Simulation summary

Crystal, Symmetry, Case, Method, Result
Be3HgS3Se, P3m1, -, BLYP+U, lowest optical-branch frequency at the BZ center (negative for an imaginary mode) 40.01 cm-1
CrB-type SiY, -, -0.8% [100] uniaxial strain, PET-OMat-S (machine-learned potential), lowest optical-branch frequency at the BZ center (negative for an imaginary mode) 143.1 cm-1
tetragonal As₂CsMg₄P, P4/mmm, -, r2SCAN meta-GGA, lowest optical-branch frequency at the BZ center (negative for an imaginary mode) 44.45 cm-1; Tr(κ_L)/3 at room temperature 2.469 W/mK; lattice contribution to the thermal conductivity normal to the c axis at room temperature 3.252 W/mK; c-axis lattice thermal conductivity at room temperature 0.903 W/mK; Tr(κ_L)/3 at room temperature with zero isotopic mass variance 2.513 W/mK
orthorhombic NbWZr, Imma, -, PET-MAD-S 1.6 (machine-learned potential), lowest optical-branch frequency at the BZ center (negative for an imaginary mode) 63.32 cm-1
Pt3Ag2Cu, P-3m1, -, MACE-MPA-0 (machine-learned potential), lowest optical-branch frequency at the BZ center (negative for an imaginary mode) 30.92 cm-1
rhombohedral HI₂K, R3̄m, -, r2SCAN+D3(BJ), lowest optical-branch frequency at the BZ center (negative for an imaginary mode) 42.12 cm-1; direction-averaged optical dielectric constant 2.719; mean long-wavelength refractive index 1.649; optical birefringence (extraordinary minus ordinary) 0.385
trigonal Mg₄S₇SeZn₄, P3m1, -, PET-OMat-S+D3(BJ) (machine-learned potential), lowest optical-branch frequency at the BZ center (negative for an imaginary mode) 23.53 cm-1
trigonal Al₃In₃PSb₅, P3m1, -, MACE-MPA-0 (machine-learned potential), lowest optical-branch frequency at the BZ center (negative for an imaginary mode) 25.87 cm-1
tetragonal Nb₄Si₄TaTi, P4/m, (001) plane strained biaxially by +1%, GGA-PBEsol, lowest optical-branch frequency at the BZ center (negative for an imaginary mode) 111.3 cm-1
CuAl2-type NiTa₂, I4/mcm, -, GGA-PBEsol, lowest optical-branch frequency at the BZ center (negative for an imaginary mode) 76.44 cm-1
orthorhombic ordered Ga₀.₅Al₀.₅P, Pmc2₁, -, r2SCAN meta-GGA, lowest optical-branch frequency at the BZ center (negative for an imaginary mode) 81.48 cm-1; Tr(κ_L)/3 at room temperature 47.89 W/mK; Tr(κ_L)/3 at room temperature with zero isotopic mass variance 49.06 W/mK
Ag2LiInBr2Cl4, P1, on the lattice of Na2LiInBr2Cl4, GGA-PBEsol, lowest optical-branch frequency at the BZ center (negative for an imaginary mode) 23.11 cm-1; direction-averaged optical dielectric constant 3.881; mean long-wavelength refractive index 1.970
orthorhombic HgPbS₂, Pmn2₁, under an applied pressure of 1 GPa, GGA-PBEsol, lowest optical-branch frequency at the BZ center (negative for an imaginary mode) 11.68 cm-1
rhombohedral HfN₂Sc, R3̄m, -, GGA-PBEsol, lowest optical-branch frequency at the BZ center (negative for an imaginary mode) 186.6 cm-1; phonon contribution to the basal-plane electrical resistivity at room temperature 9.790 uOhm cm; c-axis ρ_e-ph at room temperature 9.852 uOhm cm; total EPC strength λ 0.405; 300 K electron mean free path 10.73 nm
rhombohedral Ca₂LaSe₆Ta, R3̄, -, r2SCAN meta-GGA, lowest optical-branch frequency at the BZ center (negative for an imaginary mode) 39.00 cm-1
orthorhombic Al₃AsGa₂P₄, Imm2, under an applied pressure of 8 GPa, HSE06 hybrid DFT, lowest optical-branch frequency at the BZ center (negative for an imaginary mode) 76.26 cm-1